Calculated properties

When trigonal Li7Ni2 (P-31m) (constrained to the Li7Au2 lattice) is calculated with BEEF-vdW, the calculated energy band gap is 0.00 eV. We ran DD-r²SCANH on triclinic C14H14N4O4 (P-1) (+3% (001) biaxial strain, out-of-plane dimension fixed) and found that its calculated energy band gap is 5.00 eV. When LaW2SiGeC (P4mm) is calculated with WC, the calculated energy band gap is 0.00 eV. We ran WC on tetragonal WCo2Ni (P4/mmm) and found that its calculated energy band gap is 0.00 eV. When PtZr3S6Se2 (R-3m) (-1.6% uniaxial strain along [0001]) is calculated with r²SCAN50, the calculated energy band gap is 3.17 eV. We ran MS0 on triclinic C10H7Bi3 (P-1) (constrained to the C10H7Sb3 lattice) and found that its calculated energy band gap is 0.92 eV. We ran DFT (r2SCAN) on tetragonal Zr3In2Ga (P4/mmm) and found that its calculated energy band gap is 0.00 eV. We ran PBEsol+DMFT on tetragonal Ta2TiWCo8 (P-4m2) (under 4 GPa pressure) and found that its calculated energy band gap is 0.00 eV. We ran hybrid DFT (HSE06) on cubic MgTaCo2 (Fm-3m) (constrained to the MgTaRu2 lattice) and found that its calculated energy band gap is 0.00 eV. When triclinic FeGe2F6 (P-1) (under biaxial strain of -1% in the (001) plane) is calculated with r²SCAN+rVV10, the calculated energy band gap is 1.10 eV. We ran DFT (r2SCAN) on cubic NaRhAs (P213) (constrained to the SrRhAs lattice) and found that its calculated energy band gap is 0.00 eV. When monoclinic Fe2Ni4SeS3 (Cm) is calculated with DFT (r2SCAN), the calculated energy band gap is 0.00 eV. We ran hybrid DFT (HSE06) on trigonal Ge2HgS2Te (P-3m1) (under 3 GPa pressure) (remark: doubtful) and found that its calculated energy band gap is 0.31 eV. When orthorhombic La5Bi4Sb (Immm) is calculated with MS-PBEl, the calculated energy band gap is 0.00 eV. We ran DFT (r2SCAN) on orthorhombic CrRhNi2 (F222) (under biaxial strain of -1.2% in the (001) plane) (remark: doubtful) and found that its calculated energy band gap is 0.00 eV. When triclinic B5P2AsSb2 (P1) (ordered P1 structure with 67% unlike-atom pairs) is calculated with LAK, the calculated energy band gap is 1.42 eV.